Simulation summary

h-boron nitride (space group P6₃/mmc), Be on the B site adjacent to C on the B site, at the measured lattice, charge -1, spin 1/2, about Cs symmetry, nucleus: B with 3 N at 1.41 to 1.48 Å, 2.47 Å from the atom with the most spin; DD-PBE0 on HSE06 geometries; isotropic hyperfine parameter a for ¹¹B 5.64 MHz; A_dip(¹¹B) (A∥ = A_iso + 2A_dip) 5.48 MHz; C_Q(¹¹B) 3.14 MHz; Voronoi spin population of the atom 0.082 electrons